{"compound": "α-cristobalite SiO2(101) with 4.9 single silanols per nm²", "system": "band of the bend of OH bonded to Si (mixed with the Si-O stretch of OH bonded to Si; the lower in wavenumber of 2 such; one mode per cell) at the reacting site after the step Hf-O-H* + SiCl4 → Hf-O-SiCl3* + HCl (earlier: HfCl4 binds at O-H and loses Cl as HCl, then H2O replaces the grafted group's Cl with OH, releasing HCl (three times)), 1.6 nm² cell", "method": "r2SCAN+rVV10", "remark": "not checked against measurements; the product may have lower forms", "IR intensity per cell with the field normal to the surface [km/mol]": 41}
{"compound": "(001) face of silicon (2×1 structure, rest of the surface covered with H)", "system": "band of the symmetric As-H stretch of AsH2 bonded to Ge (one mode per cell) at the reacting site after the step AsH3(g) → AsH2* + H* (at the two atoms of one dimer (bare Ge and bare Ge)), supercell cross-section 2.4 nm²", "method": "PBEsol", "remark": "not checked against measurements; the product may have lower forms; rough, from few k-points", "total in-plane IR intensity per cell (both components added) [km/mol]": 49}
{"compound": "β-Si3N4(0001) with 6.0 NH2 and 6.0 NH per nm²", "system": "band of the rock of CH3 bonded to N (the 4th highest in wavenumber of 4 such; one mode per cell) at the reacting site after the step N-H* + SiMe2(NMe2)2 → N-SiMe2(NMe2)* + HNMe2, 1.5 nm² cell", "method": "PBEsol", "remark": "not checked against measurements; the product may have lower forms; rough, from few k-points", "total in-plane IR intensity per cell (both components added) [km/mol]": 0.9}